compound; space group; case; functional; remark; result
Zr2AgGa3; Cm, no. 8; -; r2SCAN; metallic, and in good metals electrons carry most of the heat; "ratio of bulk to shear moduli (K/G) 2.05; longitudinal wave velocity 5.08 km s⁻¹; shear sound velocity 2.76 km s⁻¹; average sound velocity 3.08 km s⁻¹; Debye temperature 351 K; glass limit of κ_lat 0.86 W m-1 K-1"
Sr2Rh3ZnGa4; P-4m2; -; r2SCAN; -; calculated energy gap 0.00 eV
Ba5Ni; Cm, no. 8; -; r2SCAN; -; "Ba 5d projected DOS at the Fermi level (states/eV per Ba atom) 0.33; Ni 3d projected DOS at the Fermi level (states/eV per Ni atom) 0.093"
Sc2CuAuSn2; Pm, no. 6; 119Sn Mössbauer spectroscopy; r2SCAN; -; average isomer shift relative to CaSnO3 or SnO2 1.62 mm/s